Q: What does r2SCAN give for MgGeP2 (P-4m2)?
A: The computed band gap is 0.57 eV.
When MgGeP2 (sphalerite, F-43m) is measured, the band gap is 2.0 eV.